PBE0-D3(BJ)//ωB97X-D3(BJ) gives the gas-phase ion-pair formation e⁻ + SnMe3(SiH3) → SnMe3⁺ + SiH3⁻ + e⁻ (remark: not checked against measurements) a thermodynamic threshold energy at 0 K of 7.79 eV.
ωB97M-V//ωB97X-D3(BJ) gives the gas-phase electron-impact dissociative ionization CrO2H2 + e⁻ → H⁺ + CrO2H + 2e⁻ (remark: not checked against measurements; unsure, as CCSD(T) disagrees; the double hybrid and the other functionals disagree) a thermodynamic threshold energy at 0 K of 15.55 eV.
r²SCAN-D4//ωB97X-D3(BJ) predicts that the gas-phase dissociative ionization e⁻ + NbO(NH2)3 → Nb(NH2)3⁺ + O + 2 e⁻ (remark: not checked against measurements; a structure keeps a stray imaginary mode) has a thermodynamic threshold energy at 0 K of 13.67 eV.
PBE0-D3(BJ)//ωB97X-D3(BJ) gives the gas-phase ion-pair formation e⁻ + SiH2(OEt)2 → SiH(OEt)2⁺ + H⁻ + e⁻ (remark: not checked against measurements) a thermodynamic threshold energy at 0 K of 9.48 eV.